Crystal, Symmetry, Case, Theory, Remark, Result
FeMn₃Nb₄, "Pmmm, orthorhombic", -, r2SCAN, -, density of states within about 0.4 eV of the Fermi level 0.526 states/eV per atom; spin polarisation near the Fermi level 28.61 %; largest spin moment on one atom 1.665 μB
CuGaTi₄Zn₆, "P2/m, monoclinic", "m/n superlattice, m = 1, n = 1", PET-OMat-S (machine-learned potential), -, bulk modulus 102 GPa
BaGaGePtSn, "Aem2, orthorhombic", "m/n superlattice, m = 1, n = 1", HSE06, -, density of states within about 0.4 eV of the Fermi level 0.288 states/eV per atom
AlCuPd₂, "Pmma, orthorhombic", "m/n superlattice, m = 4, n = 4", SG4, -, density of states within about 0.4 eV of the Fermi level 0.377 states/eV per atom
AuNi₄Sc, "F4̄3m, cubic", -, SevenNet-0 (machine-learned potential), -, volume 13 Å³ per atom
AgCdFeNiZn₄, "Pmmm, orthorhombic", "m/n superlattice, m = 1, n = 1", PET-OMat-S (machine-learned potential), -, bulk modulus 98 GPa
YPtPdIn, P63mc, -, MACE-MPA-0 (machine-learned potential), -, shear modulus (Hill average) 38.45 GPa; Young's modulus (Hill average) 102.6 GPa; elastic constant C11 160.2 GPa; elastic constant C12 80.64 GPa; elastic constant C13 73.24 GPa; elastic constant C33 155.3 GPa
Ti2CdAu, Pmm2, 3 + 3 superlattice, r2SCAN, -, mean distance from Cd to its 14 nearest neighbours 3.067 Å
Co₂GaGe, "Fm3̄m, cubic", -, WC, -, net moment 0.3 μB per atom
H₈Lu₂Sr, "P4/mmm, tetragonal", -, HSE06, -, calculated band gap 0.2 eV
Ti3Nb3Si2, P21/m, 2 + 2 superlattice, AM05, doubtful: it includes the strain energy of another functional's geometry, energy of formation -0.4 eV per atom
Ge₄NiPt, "P2/m, monoclinic", "m/n superlattice, m = 1, n = 1", LDA, -, density of states within about 0.4 eV of the Fermi level 0.393 states/eV per atom